Computed values

DFT-LDA predicts that Cr6InSi in Pm-3, no. 200 has a near-Fermi-level density of states (DOS, window half-width ≈ 0.2 eV) of 0.635 states/eV per atom. TASK gives Hf2NbAl in Cmcm, no. 63 (-3% uniaxial strain along [001]) a near-Fermi-level density of states (DOS, window half-width ≈ 0.2 eV) of 0.705 states/eV per atom. vdW-DF gives W2CoAg in Pmm2, no. 25 (at 4 GPa) a near-Fermi-level density of states (DOS, window half-width ≈ 0.2 eV) of 0.817 states/eV per atom and an average electron speed at the Fermi level of 3.327 10⁵ m/s. SCAN predicts that MoSe2 in P42/mnm, no. 136 has a near-Fermi-level density of states (DOS, window half-width ≈ 0.2 eV) of 0.640 states/eV per atom. mBEEF gives LaZn4Ga2 in Cmmm, no. 65 a near-Fermi-level density of states (DOS, window half-width ≈ 0.2 eV) of 0.320 states/eV per atom. r2SCAN-L predicts that Y2CoMnO6 in R-3, no. 148 has a near-Fermi-level density of states (DOS, window half-width ≈ 0.2 eV) of 0.166 states/eV per atom, a spin polarisation near the Fermi level of 99.98 % and a highest spin magnetic moment among all atomic sites of 3.087 μB. DFT-LDA predicts that ZrAu2Al in P63/mmc, no. 194 (-2.4% biaxial strain in the (0001) plane) has a near-Fermi-level density of states (DOS, window half-width ≈ 0.2 eV) of 0.557 states/eV per atom, a strain energy of 17.73 meV/atom and a mean in-plane normal stress in the tension-positive convention of -6.536 GPa. DFT (PBEsol) predicts that In4NAs2Sb in R3m (-3% uniaxial strain along [0001], other dimensions held) has a near-Fermi-level density of states (DOS, window half-width ≈ 0.2 eV) of 0.121 states/eV per atom, a strain energy of 9.389 meV/atom and an axial stress under uniaxial loading (tensile positive) of -3.725 GPa. DFT (r2SCAN) predicts that Ni2Se3 in R-3, no. 148 has a near-Fermi-level density of states (DOS, window half-width ≈ 0.2 eV) of 0.574 states/eV per atom. DFT (PBEsol) predicts that LaY2B6 in R-3m, no. 166 (+1% biaxial strain in the (0001) plane) has a near-Fermi-level density of states (DOS, window half-width ≈ 0.2 eV) of 0.432 states/eV per atom, a strain energy of 1.826 meV/atom and a mean in-plane normal stress in the tension-positive convention of 2.356 GPa. DFT (r2SCAN) gives VAg3 in I4/mmm (remark: not the ground state) a near-Fermi-level density of states (DOS, window half-width ≈ 0.2 eV) of 0.754 states/eV per atom, an average electron speed at the Fermi level of 3.087 10⁵ m/s, a spin polarisation near the Fermi level of 46.18 %, a highest spin magnetic moment among all atomic sites of 2.864 μB and an element-resolved orbital moment for the most magnetic element of -0.034 μB. MS-B86bl predicts that VTe2 in P63mc, no. 186 has a near-Fermi-level density of states (DOS, window half-width ≈ 0.2 eV) of 0.626 states/eV per atom, a spin polarisation near the Fermi level of 71.08 % and a highest spin magnetic moment among all atomic sites of 1.541 μB. rev-vdW-DF2 predicts that Mg2Cu3Si in R-3m has a near-Fermi-level density of states (DOS, window half-width ≈ 0.2 eV) of 0.254 states/eV per atom. DFT-LDA predicts that Cu2Se3 in R-3m, no. 166 (on the lattice of Cu2Te3) has a near-Fermi-level density of states (DOS, window half-width ≈ 0.2 eV) of 0.575 states/eV per atom. optPBE-vdW gives Rh2NiSe6 in C2/m, no. 12 a near-Fermi-level density of states (DOS, window half-width ≈ 0.2 eV) of 0.414 states/eV per atom. DFT-LDA gives TiPt2S2Se4 in P-3m1, no. 164 (-2% biaxial strain in the (0001) plane) a near-Fermi-level density of states (DOS, window half-width ≈ 0.2 eV) of 0.233 states/eV per atom. DFT (PBEsol) gives Fe4Co2PdNi in P4mm, no. 99 (at 6 GPa) a near-Fermi-level density of states (DOS, window half-width ≈ 0.2 eV) of 0.938 states/eV per atom, a spin polarisation near the Fermi level of -66.97 % and a highest spin magnetic moment among all atomic sites of 2.779 μB. DFT (PBEsol) predicts that Y2Cu2In in P4/mbm, no. 127 (+0.8% uniaxial strain along [110]) has a near-Fermi-level density of states (DOS, window half-width ≈ 0.2 eV) of 0.776 states/eV per atom, a strain energy of 0.349 meV/atom and an axial stress under uniaxial loading (tensile positive) of 0.643 GPa. DFT (PBEsol) gives K2TaCl6 in Fm-3m, no. 225 a near-Fermi-level density of states (DOS, window half-width ≈ 0.2 eV) of 0.887 states/eV per atom. AM05 predicts that TiPd2In in P4/mmm has a near-Fermi-level density of states (DOS, window half-width ≈ 0.2 eV) of 0.611 states/eV per atom and an average electron speed at the Fermi level of 3.367 10⁵ m/s. DFT-LDA predicts that Ni3Zn3Ga2 in Pmmm has a near-Fermi-level density of states (DOS, window half-width ≈ 0.2 eV) of 0.445 states/eV per atom. DFT (PBEsol) gives NiAgRh5 in R3m (on the lattice of NiAgCu5) a near-Fermi-level density of states (DOS, window half-width ≈ 0.2 eV) of 1.097 states/eV per atom. DFT (PBEsol) gives CoNi4Al5 in P3m1 (-2.4% biaxial strain in the (0001) plane) a near-Fermi-level density of states (DOS, window half-width ≈ 0.2 eV) of 0.710 states/eV per atom, a spin polarisation near the Fermi level of -21.47 %, a highest spin magnetic moment among all atomic sites of 1.086 μB, a strain energy of 13.09 meV/atom and a mean in-plane normal stress in the tension-positive convention of -7.076 GPa. optB88-vdW predicts that InBi2 in P6/mmm, no. 191 (-0.8% uniaxial strain along [1-100]) has a near-Fermi-level density of states (DOS, window half-width ≈ 0.2 eV) of 0.528 states/eV per atom. DFT (PBEsol) gives BaCoGa6 in P4/mmm, no. 123 (at 10 GPa) a near-Fermi-level density of states (DOS, window half-width ≈ 0.2 eV) of 0.412 states/eV per atom. HISS gives Hf2ZrO in Cc, no. 9 a near-Fermi-level density of states (DOS, window half-width ≈ 0.2 eV) of 0.202 states/eV per atom. GFN1-xTB (tight binding) gives 2H-NbS2 (remark: doubtful: it relaxed to a cell whose proportions differ from the given one's by over 8%) a near-Fermi-level density of states (DOS, window half-width ≈ 0.2 eV) of 1.395 states/eV per atom. DFT (PBEsol) predicts that CaTiIrAl in P4/nmm, no. 129 (-1.5% biaxial strain in the (110) plane) (remark: doubtful: the average over energy may be far from the value at the Fermi level itself, and can even change the other way) has a near-Fermi-level density of states (DOS, window half-width ≈ 0.2 eV) of 0.334 states/eV per atom. MS-B86bl gives CaFeSb2 in P4/nmm, no. 129 a near-Fermi-level density of states (DOS, window half-width ≈ 0.2 eV) of 0.492 states/eV per atom and a highest spin magnetic moment among all atomic sites of 2.618 μB. DFT (r2SCAN) predicts that Yb3PbC in Pm-3m, no. 221 (remark: doubtful: two programs disagree under PBEsol) has a near-Fermi-level density of states (DOS, window half-width ≈ 0.2 eV) of 1.402 states/eV per atom. optPBE-vdW predicts that PtCo3Al in Imm2, no. 44 (on the lattice of PtCu3Al) has a near-Fermi-level density of states (DOS, window half-width ≈ 0.2 eV) of 0.984 states/eV per atom, a spin polarisation near the Fermi level of -62.99 % and a highest spin magnetic moment among all atomic sites of 1.757 μB. BLYP predicts that Tl3GaAlSb5 in Imm2, no. 44 (-1.6% biaxial strain in the (010) plane) has a near-Fermi-level density of states (DOS, window half-width ≈ 0.2 eV) of 0.058 states/eV per atom.